First-principles data

1. ZrV2S4Se2 (P-3m1, no. 164): rVV10 (remark: without LO-TO splitting) highest zone-center phonon frequency 361 cm⁻¹
2. MoSi2-type Ti2Pd: EAM (force field) (remark: without LO-TO splitting) highest zone-center phonon frequency 252 cm⁻¹
3. Y2TeSeF2 (C2/m, no. 12), +1% biaxial strain in the (010) plane, other dimensions held: r2SCAN (remark: without LO-TO splitting) highest zone-center phonon frequency 423 cm⁻¹
4. Be2SbN3 (Cmc2_1, no. 36): r2SCAN (remark: without LO-TO splitting) highest zone-center phonon frequency 770 cm⁻¹
5. Pd2PtAg (P4/mmm): EAM (force field) (remark: without LO-TO splitting) highest zone-center phonon frequency 194 cm⁻¹
6. Be4Te3Se (Amm2), +2% biaxial strain in the (010) plane: AM05 (remark: without LO-TO splitting) highest zone-center phonon frequency 512 cm⁻¹
7. SiGe4C (P3m1): PBEsol (remark: without LO-TO splitting) highest zone-center phonon frequency 633 cm⁻¹
8. CaCdSi2N4 (I-4, no. 82), on the lattice of CaZnSi2N4: r2SCAN+D4 (remark: without LO-TO splitting) highest zone-center phonon frequency 1001 cm⁻¹
9. Cs3F2Br (P-3m1, no. 164): PBEsol (remark: without LO-TO splitting) highest zone-center phonon frequency 197 cm⁻¹
10. Sr3TiAl2O9 (P-3m1, no. 164), -0.5% biaxial strain in the (0001) plane: r2SCAN (remark: without LO-TO splitting) highest zone-center phonon frequency 768 cm⁻¹
11. AgCu8 (I4/mmm), +2.4% biaxial strain in the (001) plane, other dimensions held: r2SCAN (remark: without LO-TO splitting) highest zone-center phonon frequency 228 cm⁻¹
12. Ca2LaS3 (P-3m1): HSE06 (remark: without LO-TO splitting) highest zone-center phonon frequency 306 cm⁻¹